Within SOGGA, RbLuS2 (P6_3/mmc, no. 194) (keeping the RbScS2 lattice) (remark: without LO-TO splitting) is found to have an ω_max(Γ) of 314 cm⁻¹.
Within hybrid DFT (HSE06), zinc hexafluorotitanate (R-3, no. 148) is found to have an atomic volume of 14.4 Å³/atom.
lead telluride (P6_3/mmc, no. 194) ((11-20) plane strained biaxially by +2.4%, remaining dimensions unchanged) was studied in rev-vdW-DF2, where its energy relative to the unstrained structure equals 11.65 meV atom⁻¹ and its mean biaxial stress (tension positive) equals 2.020 GPa.
La2CuAuZn4Ge2 (Amm2, no. 38) was studied in AM05, where its DOS near EF (about ±0.4 eV) equals 0.394 states/eV per atom.